First-principles data

[TM] Hf₂CoNi₆, slab cut parallel to the (001) plane, film thickness ~12 Å, plane indexed on the ordered lattice, Pd replacing the outermost Ni atoms (remark: doubtful): work function = 4.9 eV